[r2SCAN+rVV10] bare Rh(111), surface Rh atom (bonded to 9 Rh, and to O of the adsorbate; 0.1 Å above the adsorbate-free surface's top heavy atom; one of 2 alike) beside intact adsorbed RuO4, coverage 1.01 per nm² (remark: partly dissociated, with a bond stretched by over 18%; at best metastable, as a reacted form is lower): shortest Rh–Rh bond length = 2.66 Å, Rh-Rh bond length (max) = 2.74 Å, d(Rh–O_ads) = 2.02 Å